Calculated properties

| formula | system | theory | remark | result |
|---|---|---|---|---|
| In-Ga-Zn oxide (amorphous, 2:3:1 metal atomic ratio) | In atom (bonded to 4 O at 2.06 to 2.14 Å), pristine, quenched model 7 | r2SCAN with semicore states | such values missed their lab check, which had only other elements; a learned potential made the glass | quadrupole coupling constant C_Q of ¹¹⁵In -190 MHz |
| an O vacancy with added H near the interface of Si4O5N2 on Si(001) | 0.6 Å into the amorphous Si4O5N2 from interface 1 | TASK | one site in one model; shallow levels aren't counted | thermodynamically stable charge state with the Fermi level at the Si valence band maximum 1 e; stable charge state at the Si CBM -1 e |
| bare rutile TiO₂(110) | ordered monolayer of the thiol C6H5F9S (R-SH → RS* + H*, R = 1H,1H,2H,2H-perfluorohexyl, H* on a surface anion) | optB88-vdW on rev-vdW-DF2 geometries | not checked against measurements; sensitive to the slab's thickness; a small difference, which magnifies errors; at one density or more, protons moved, so the layer isn't quite the equation's product | energy change per molecule added on taking the packing density from 2.61 to 3.49 per nm² (negative if energy is released) -1.8 eV |
| thermal ALD of Rh on Rh(100) from Rh(hfac)(CO)2, then Al(CH3)3 | doses: 10 Pa for 2 s then 100 Pa for 10 s, with 5 s purges, hfac: hexafluoroacetylacetonate | a mean-field microkinetic model on r2SCAN+rVV10//rev-vdW-DF2 (worse than guessing on published processes) | this model missed its lab check; the model has no sink for the precursor's carbon, so any that stays limits growth; saturation is unsure, as dense layers rebuild the surface; no growth of Rh, with solid C favoured; that may be false, as this functional puts deposition too far uphill | net growth per cycle (GPC) of Rh at 100 °C 0.00 atoms/nm²; net growth per cycle (GPC) of Rh at 400 °C 0.00 atoms/nm² |
| gas-phase ligand exchange between Sb(N(CH₃)₂)3 and Si₂H₆ yielding SbH(N(CH₃)₂)2 and CH₃N(CH₃)SiH₂SiH₃ | - | ωB97X-D3(BJ) | - | reaction entropy ΔS_r (298 K, 1 bar) 33.1 J/(mol K); ΔZPE of reaction 1.4 kJ mol⁻¹ |
| a free-standing (011) film of 8 cation layers cut from monoclinic (P21/c) Hf0.5Zr0.5O2 | Hf and Zr in alternate planes, with 1 × (O added as a peroxide) on each face per 38 Å² cell | PBEsol on r2SCAN+rVV10 geometries | not checked against measurements | surface energy γ (mean of both faces, relative to the crystal and free O2 at 0 K) 1.56 J/m²; total energy referenced to the bulk monoclinic (P21/c) crystal and isolated O₂ molecules at T = 0 K 457.0 meV per cation; energy change on O₂ uptake by the bare film to form peroxide, per oxygen atom added (negative if favored) -0.001 eV; abs(E_vac(top face) − E_vac(bottom face)) 0.13 eV |
| aqueous cleavage of the Si-O bond of Si(OH)₃-OB(OH)₂ (a cluster model of borosilicate glass) by HF with H₃PO₄ | 3 additional explicit water molecules, 1 M preassociated etchant, associative pathway | PBE0-D3(BJ)/SMD//B3LYP-D4 | this method missed its lab check; the change with temperature is unreliable | log10 of the Eyring rate constant per bond (s⁻¹) at 80 °C and 1 M preassociated etchant 1.7; log10 of the Eyring rate constant per bond (s⁻¹) at 160 °C and 1 M preassociated etchant 1.8 |
| MoCl₄* → MoCl₃* + Cl* on Mo₃Si(110), Si-terminated, 7.4 CH₃ nm⁻² precoverage | slab cell with a surface area of 1.35 nm² | rev-vdW-DF2 | the layer has a lower arrangement that the search missed; the layer rearranges into a higher form than its reference, and a lower one may exist | transition-state Mo–Cl bond length for the bond being broken 3.08 Å; abs(ν_imag) at the TS, rigid slab 70 1/cm; net Bader charge of the adsorbate at the transition state -1.21 e; ΔZPE‡ (forward) 0.03 eV |